We ran r²SCAN on PbGeO3 (space group R-3) and found that its conduction-band density of states effective mass is 3.13 mₑ, its smallest principal value of the conduction-band effective mass tensor is 0.76 mₑ, its heaviest principal electron mass is 1.61 mₑ, its interband spacing to the next-higher band at the electron band edge is 1.10 eV, its density of states effective mass of holes m_dh is 1.27 mₑ and its effective hole mass m_h* along the direction of smallest mass is 0.95 mₑ.
When LiTl2InCl6 (space group I4/m) is calculated with r2SCAN+rVV10, the conduction-band density of states effective mass is 0.77 mₑ, the smallest principal value of the conduction-band effective mass tensor is 0.71 mₑ, the heaviest principal electron mass is 0.83 mₑ, the interband spacing to the next-higher band at the electron band edge is 3.32 eV, the density of states effective mass of holes m_dh is 6.04 mₑ and the effective hole mass m_h* along the direction of smallest mass is 2.31 mₑ.
We ran r²SCAN on PbAl2O4 (space group Ama2) and found that its conduction-band density of states effective mass is 1.01 mₑ, its smallest principal value of the conduction-band effective mass tensor is 0.97 mₑ, its heaviest principal electron mass is 1.13 mₑ, its interband spacing to the next-higher band at the electron band edge is 0.89 eV, its density of states effective mass of holes m_dh is 5.03 mₑ and its effective hole mass m_h* along the direction of smallest mass is 1.56 mₑ.
When GaOCl (space group Pca2_1) is calculated with r2SCAN+rVV10, the conduction-band density of states effective mass is 0.46 mₑ, the smallest principal value of the conduction-band effective mass tensor is 0.37 mₑ, the heaviest principal electron mass is 0.62 mₑ, the interband spacing to the next-higher band at the electron band edge is 3.11 eV, the density of states effective mass of holes m_dh is 3.80 mₑ and the effective hole mass m_h* along the direction of smallest mass is 1.92 mₑ.
When InCl3 (space group C2/m) is calculated with r2SCAN+rVV10, the conduction-band density of states effective mass is 0.54 mₑ, the smallest principal value of the conduction-band effective mass tensor is 0.53 mₑ, the heaviest principal electron mass is 0.59 mₑ, the interband spacing to the next-higher band at the electron band edge is 0.76 eV, the density of states effective mass of holes m_dh is 4.44 mₑ and the effective hole mass m_h* along the direction of smallest mass is 1.58 mₑ.
When kyawthuite (BiSbO4) (space group C2/c) is calculated with r2SCAN+D4, the conduction-band density of states effective mass is 1.25 mₑ, the smallest vertical gap to the next band up among states near the conduction band edge is 0.77 eV, the smallest principal value of the conduction-band effective mass tensor is 0.45 mₑ, the heaviest principal electron mass is 4.32 mₑ, the interband spacing to the next-higher band at the electron band edge is 0.84 eV and the density of states effective mass of holes m_dh is 4.96 mₑ.
When HfSnO4 (space group Pmn21) is calculated with r2SCAN+rVV10, the conduction-band density of states effective mass is 0.39 mₑ, the smallest principal value of the conduction-band effective mass tensor is 0.35 mₑ, the heaviest principal electron mass is 0.50 mₑ, the interband spacing to the next-higher band at the electron band edge is 1.50 eV, the density of states effective mass of holes m_dh is 1.75 mₑ and the effective hole mass m_h* along the direction of smallest mass is 1.66 mₑ.
When gasparite-(La) (LaAsO4) is calculated with r2SCAN+rVV10, the conduction-band density of states effective mass is 0.54 mₑ, the smallest principal value of the conduction-band effective mass tensor is 0.53 mₑ, the heaviest principal electron mass is 0.59 mₑ, the interband spacing to the next-higher band at the electron band edge is 0.51 eV, the density of states effective mass of holes m_dh is 3.60 mₑ and the effective hole mass m_h* along the direction of smallest mass is 1.83 mₑ.
We ran r²SCAN on Cd(BF4)I (space group C2) and found that its conduction-band density of states effective mass is 0.61 mₑ, its smallest principal value of the conduction-band effective mass tensor is 0.29 mₑ, its heaviest principal electron mass is 1.07 mₑ, its interband spacing to the next-higher band at the electron band edge is 3.24 eV, its density of states effective mass of holes m_dh is 9.06 mₑ and its effective hole mass m_h* along the direction of smallest mass is 3.20 mₑ.
When PbInF7 (space group P2_1/c) is calculated with r2SCAN+rVV10, the conduction-band density of states effective mass is 0.50 mₑ, the smallest principal value of the conduction-band effective mass tensor is 0.49 mₑ, the heaviest principal electron mass is 0.53 mₑ, the interband spacing to the next-higher band at the electron band edge is 0.81 eV, the density of states effective mass of holes m_dh is 11.66 mₑ and the effective hole mass m_h* along the direction of smallest mass is 9.13 mₑ.
We ran r2SCAN+rVV10 on PbCuBS3 (space group P2_13) and found that its conduction-band density of states effective mass is 0.80 mₑ, its smallest principal value of the conduction-band effective mass tensor is 0.86 mₑ, its heaviest principal electron mass is 0.86 mₑ, its interband spacing to the next-higher band at the electron band edge is 0.62 eV, its density of states effective mass of holes m_dh is 5.88 mₑ and its effective hole mass m_h* along the direction of smallest mass is 2.49 mₑ.
When NaSn2O2F5 (space group C2/m) is calculated with r2SCAN+rVV10, the conduction-band density of states effective mass is 0.57 mₑ, the smallest principal value of the conduction-band effective mass tensor is 0.44 mₑ, the heaviest principal electron mass is 0.90 mₑ, the interband spacing to the next-higher band at the electron band edge is 3.08 eV, the density of states effective mass of holes m_dh is 23.85 mₑ and the effective hole mass m_h* along the direction of smallest mass is 3.83 mₑ.
When ZnGa2I4 (space group P2_1) is calculated with r2SCAN+rVV10, the conduction-band density of states effective mass is 0.64 mₑ, the smallest principal value of the conduction-band effective mass tensor is 0.30 mₑ, the heaviest principal electron mass is 0.97 mₑ, the interband spacing to the next-higher band at the electron band edge is 0.14 eV, the density of states effective mass of holes m_dh is 0.83 mₑ and the effective hole mass m_h* along the direction of smallest mass is 0.76 mₑ.
We ran r2SCAN+rVV10 on Ga2I3 (space group P2_1/c) and found that its conduction-band density of states effective mass is 4.82 mₑ, its smallest principal value of the conduction-band effective mass tensor is 2.17 mₑ, its heaviest principal electron mass is 2.79 mₑ, its interband spacing to the next-higher band at the electron band edge is 0.00 eV, its density of states effective mass of holes m_dh is 2.23 mₑ and its effective hole mass m_h* along the direction of smallest mass is 0.83 mₑ.
When SrBiO2Cl (space group Cmcm) is calculated with r2SCAN+rVV10, the conduction-band density of states effective mass is 1.28 mₑ, the smallest principal value of the conduction-band effective mass tensor is 0.45 mₑ, the heaviest principal electron mass is 3.48 mₑ, the interband spacing to the next-higher band at the electron band edge is 0.76 eV, the density of states effective mass of holes m_dh is 6.88 mₑ and the effective hole mass m_h* along the direction of smallest mass is 1.01 mₑ.
When TlSbF8 (space group P-1) is calculated with r2SCAN+rVV10, the conduction-band density of states effective mass is 0.75 mₑ, the smallest principal value of the conduction-band effective mass tensor is 0.70 mₑ, the heaviest principal electron mass is 0.79 mₑ, the interband spacing to the next-higher band at the electron band edge is 3.54 eV, the density of states effective mass of holes m_dh is 17.04 mₑ and the effective hole mass m_h* along the direction of smallest mass is 3.90 mₑ.